Computed values

| formula | space group | case | theory | remark | result |
|---|---|---|---|---|---|
| niobium phosphide | I41md | self-supporting film (orientation (112), thickness 1.09 nm), 10 atomic layers thick, inequivalent surfaces, Nb-terminated top covered by an ordered fluorine overlayer at 3.4 atoms nm⁻² | r2SCAN | this method missed its lab check on elements' work functions; magnetic here, unlike the bulk, perhaps spuriously | work function (mean of the top and bottom faces) 4.46 eV |
| S-covered Mo(211) at a coverage of 4.1 S atoms/nm², starting from the clean surface | - | 0.97 nm² slab cell | RPBE//r2SCAN+rVV10 | r2SCAN+rVV10 missed its lab check on level shifts; r2SCAN+rVV10's magnetism here may be an artefact | work function 4.08 eV; change in work function from the unmodified surface 0.15 eV |
| platinum | Fm-3m | self-supporting film (orientation (111), thickness 1.13 nm), slab of 5 atomic layers, ordered Cl adlayer (7.5 atoms/nm²) on the top surface | PBEsol | this method missed its lab check on elements' work functions | work function (mean of the top and bottom faces) 5.87 eV |
| an adlayer of CH3C on Ir(100) | - | 1.19 nm² cell | rev-vdW-DF2 | - | work function (10.1 per nm²) 3.17 eV; mean Bader charge per adsorbate (10.1 per nm²) -0.32 e |
| ditantalum nitride | P-3m1 | self-supporting film (orientation (10-10), thickness 1.24 nm), 14-layer slab, Ta-terminated on both sides, outermost Ta–Ta interlayer spacing 0.89 Å before relaxation | PBEsol on rescaled r2SCAN geometries | this method missed its lab check on elements' work functions | work function 4.30 eV |
| initially bare Ta(110), after adsorbing 6.5 Cl per nm² | - | 0.92 nm² cell | r2SCAN+rVV10 | this method missed its lab check on level shifts | work function 4.11 eV; change in work function from the unmodified surface -0.83 eV |
| Mo3Al | Pm-3n | free-standing 0.81 nm diameter [110] nanowire, 24 atoms per repeat, as Al6Mo18 | PBEsol on rescaled r2SCAN geometries | this method missed its lab check on elements' work functions | work function 3.67 eV |
| initially bare Al(100), after adsorbing 0.8 I per nm² | - | 1.27 nm² cell | r2SCAN+rVV10 | this method missed its lab check on level shifts | work function 4.45 eV; change in work function from the unmodified surface 0.03 eV |
| NH/Rh(100) | - | slab cell with a surface area of 1.16 nm² | rev-vdW-DF2 | the surface itself rearranges | work function (12.0 per nm²) 2.63 eV; mean Bader charge per adsorbate (12.0 per nm²) -0.54 e; work function (13.8 per nm²) 2.33 eV; mean Bader charge per adsorbate (13.8 per nm²) -0.54 e |
| titanium trialuminide | I4/mmm | freestanding NW (wire axis ∥ [001], D = 0.75 nm), D0_22, 24-atom repeat unit (Al18Ti6) | RPBE on rescaled r2SCAN geometries | this method missed its lab check on elements' work functions; partly reconstructed from the ideal cut | work function 3.74 eV |
| Al-terminated Ni2Al3(10-11) with an adlayer of P atoms | - | slab cell with a surface area of 1.21 nm² | rev-vdW-DF2 | - | work function (5.0 per nm²) 5.08 eV; mean Bader charge per adsorbate (5.0 per nm²) -1.90 e; work function (6.6 per nm²) 5.26 eV; mean Bader charge per adsorbate (6.6 per nm²) -1.66 e; work function (8.3 per nm²) 5.18 eV; mean Bader charge per adsorbate (8.3 per nm²) -1.41 e |
| AlOs | Pm-3m | self-supporting film (orientation (100), thickness 3.15 nm), 21-layer slab, Al-terminated on both sides | r2SCAN | this method missed its lab check on elements' work functions | work function 3.05 eV |